compound  space group  functional  result
SrCuAgSn2  #119  r²SCAN  plasma energy ħω_p 5.53 eV; root mean square (RMS) electron velocity on the Fermi surface 9.49 ×10⁵ m/s; λ × ρ0 15.5 ×10⁻¹⁶ Ω m²; minimum plasma energy ħω_p 5.02 eV; largest principal value of ωp 6.44 eV; resistivity scaling figure of merit ρλ for the best axis 12.3 ×10⁻¹⁶ Ω m²
La2Rh4Sb3Te  #115  r²SCAN  Sb 5s PDOS per atom integrated over occupied states 1.5; occupied Sb 5s band centre relative to EF -10.17 eV; Sb 5p PDOS per atom integrated over occupied states 3.3; occupied Sb 5p band centre relative to EF -3.74 eV; Te 5s PDOS per atom integrated over occupied states 1.7; occupied Te 5s band centre relative to EF -12.90 eV